crystal  space group  method  computed band gap [eV]
Pd2AuSn2  P3m1, #156  HSE06  0.00